Computed values

Al at the coincidence interface of Ir(111) with N-terminated wurtzite AlN(000-1), substituting on the most compressed Ir site, one solute atom per 0.77 nm², matched at 4:3 surface cells, rotated by 30°, AlN strained by 1% and 1% by r²SCAN (remark: not checked against measurements; an idealized interface, with no sites tried inside the AlN) -> energy change on moving the solute from a substitutional site in bulk Ir to the segregation site 0.31 eV
wurtzite AlN [P63mc], Ge on Al's site next to a vacancy of N, charge -2, atom: N with 3 Al at 1.87 to 1.88 Å and 1 Ge at 2.34 Å, 1.8 Å from the defect by r²SCAN -> ground-state partial charge on nitrogen from Bader analysis -2.19 e, Δq_Bader(N) relative to the pristine bulk 0.22 e
amorphous phase of In-Ga-Zn-O with 10:1:1 cation stoichiometry, O atom (bonded to 2 In and 1 Ga; 3.21 Å from the defect) at an O vacancy with one H 2.3 Å away (charge -1; as H on metal; the missing O was bonded to 3 In; the metals nearest to the vacant site are In at 1.5 Å, In at 1.9 Å, In at 2.3 Å, In at 3.1 Å and In at 3.5 Å) by r²SCAN (remark: not checked against measurements; a learned potential made the glass; it may ionize in a larger cell; metals trap two of the electrons, and in HSE06 such forms are almost never as stable as charge +1; without the cell's charged background, about 0.2 eV higher per unit of positive charge; with the core hole its sign may differ) -> initial-state O 1s core-level binding energy shift relative to the O average in the defect-free film -0.15 eV, initial-state ΔBE(O 1s) vs. the same atom without the defect -0.30 eV
wurtzite GaN [P63mc, #186], pair made of lithium substituting for gallium and an interstitial hydrogen atom (Li_Ga–H_i), charge +1, spin 1, about Cs symmetry, nucleus: Ga with 4 N at 1.93 to 1.95 Å, 1.95 Å from the atom with the most spin, mean of 2 alike, the higher in isotropic coupling's size of 2 such by DD-PBE0 on HSE06 geometries (remark: the isotropic part lacks core polarization) -> ⁶⁹Ga isotropic hyperfine coupling -54.7 MHz, ⁶⁹Ga anisotropic hyperfine parameter b (A∥ = a + 2b) 1.29 MHz
otherwise H-covered Si(001)-2×1, band of the Si-Si stretch of SiH3 bonded to Si (mixed with the motion of the slab's own bonds; one mode per cell) at the reacting site after the step SiH3Cl(g) → SiH3* + Cl* (at the two atoms of one dimer (bare Si and bare Si)), 2.4 nm² cell by GGA-PBEsol (remark: not checked against measurements; the product may have lower forms) -> surface-normal component of the infrared intensity per cell 0.1 km/mol
HfO2/SiO2 (La-doped) on Si(001), O atom (bonded to 2 Si at 1.64 to 1.65 Å with an angle of 144°; 2.0 Å from the defect's centre; 0.1 Å into the Si from the Si/SiO2 interface at the channel's upper face) at a Si dangling bond (backed by two Si and one O) with added F (charge 0; 0.1 Å into the amorphous SiO2 from the Si/SiO2 interface at the channel's upper face) in a stack by PBEsol ΔSCF on HSE06 geometries (remark: atoms' shifts narrowly missed their lab check; one small model of the interface; includes this model's interface dipole) -> O 1s XPS chemical shift from the mean line inside the amorphous SiO2 on the top face of the channel in the defect-free stack -0.95 eV, initial-state ΔE_B of O 1s relative to the mean line in amorphous SiO2 on the channel's upper surface without the defect 0.10 eV, screening part of the O 1s core-level binding-energy shift vs. the average line in defect-free a-SiO2 on the channel's upper face -1.05 eV
α-cristobalite SiO2(101) with 4.9 single silanols per nm², reaction B-O-H* + GaMe3 → B-O-GaMe2* + CH4 (next cycle's ligand exchange; following O-H* + BCl3 → O-BCl2* + HCl and then O-BCl2* + H2O → O-BCl(OH)* + HCl and then O-BCl(OH)* + H2O → O-B(OH)2* + HCl; the grafted B is bonded to one O of the surface), 1.63 nm² cell by rev-vdW-DF2//r2SCAN+rVV10 (remark: r2SCAN+rVV10 missed its lab check on barriers) -> forward barrier from the adsorbed state 0.88 eV, transition-state energy relative to the separated reactants 0.15 eV, E(TS) − E(adsorbed products) 1.48 eV, overall energy barrier including desorption (largest rise from any state to a subsequent one) 0.88 eV
vitreous InGaZnO4, reaction In-O + H2S → In-SH + H-O of one molecule with one In-O bond, one representative scissile bond (2.19 Å), attacked In centre bound to 6 O, leaving-group O bound to 4 In at 108°, 112° and 139° to the scissile bond by r2SCAN on r2SCAN+rVV10 geometries (remark: not checked against measurements; a learned potential made the glass; other bonds change too; the search is unsure in glasses with a metal) -> energy of the pre-reaction complex relative to the gas-phase molecule and the bare glass 2.77 eV
aqueous cleavage of the Sn-O bond of Sn(CH3)(OH)2-OSn(OH)2CH3 (a cluster model of a tin-oxo resist) by two HF, microsolvated by 3 additional H2O, c(preassociated etchant) = 1 mol/L, entering ligand first adds to the metal center by ωB97M-V/SMD//B3LYP-D4 (remark: this method missed its lab check; includes the metal's uptake of water; the metal may hold too few waters; forms with a further bridge, which can be much lower, were left out) -> ΔE_el(separated reactants → product complex) -138.3 kJ mol⁻¹
gallium zinc oxide (amorphous, 1 Ga per 1 Zn), Ga atom (bonded to 4 O; 3.35 Å from the defect) at interstitial H (charge +1; as a hydroxyl; nearest metals Zn at 2.3 Å, Ga at 2.6 Å, Ga at 2.6 Å, Zn at 2.6 Å and Zn at 2.7 Å) by r²SCAN (remark: not checked against measurements; a learned potential made the glass; without the cell's charged background, about 0.2 eV higher per unit of positive charge; with the core hole its sign may differ) -> initial-state Ga 1s core-level binding energy shift relative to the Ga average in the defect-free film 0.27 eV, initial-state ΔBE(Ga 1s) vs. the same atom without the defect 0.07 eV
Ge(111), with one H on each top Ge atom, etch step (*Ge)Si(OH)3 + HF(g) + H2O(g) → *GeH + H2O(g) + SiF(OH)3(g) (HF breaking the last Si-Ge back bond, with H2O as the proton's relay), 1.25 nm² cell by r2SCAN+rVV10 (remark: this method missed its lab check on barriers) -> forward barrier from the adsorbed state 1.07 eV, transition-state energy relative to the separated reactants -0.06 eV, E(TS) − E(adsorbed products) 1.78 eV
C [Fd-3m, #227], pair made of nitrogen on a lattice site and an interstitial hydrogen atom (N_C–H_i), overall spin moment 1 μB when the defect charge is +1, 0 μB when it is 0 by HSE -> transition level ε(1+/0) measured from the VBM 0.82 eV, transition level ε(1+/0) measured down from the CBM 4.48 eV